Mg3Hf2TiN6 in C2/m was studied in r2SCAN, where its ΔHf equals -1.62 eV atom⁻¹.

Cs3Li2CeCl9 in P-3m1 was studied in r²SCAN+rVV10, where its ΔHf equals -2.33 eV atom⁻¹.

Within r2SCAN, Hf2Ta5Co6 in R-3m is found to have a ΔHf of -0.16 eV atom⁻¹.

Within r²SCAN+rVV10, LiPaSnS4 in Imma is found to have a ΔHf of -1.32 eV atom⁻¹.

C15H16BrNO5 in P-1 was studied in r²SCAN+rVV10, where its ΔHf equals -0.20 eV atom⁻¹.

Within r2SCAN, FeRh2Ir5 in I4/mmm is found to have a ΔHf of -0.05 eV atom⁻¹.

Within r²SCAN+rVV10, Cs2RbBr3 in P-3m1 is found to have a ΔHf of -2.00 eV atom⁻¹.

Within r2SCAN, CoRuGa2 in P4/mmm is found to have a ΔHf of -0.26 eV atom⁻¹.

Na3CeRh2Se6 in C2/m was studied in r2SCAN, where its ΔHf equals -1.15 eV atom⁻¹.

Within r2SCAN, Sc8IrPd2 in C2/m is found to have a ΔHf of -0.60 eV atom⁻¹.

VCrMnAl in F-43m was studied in r2SCAN, where its ΔHf equals -0.28 eV atom⁻¹.

Cs3SrCr2Br9 in P-3m1 was studied in r²SCAN+U+rVV10, where its ΔHf equals -1.70 eV atom⁻¹.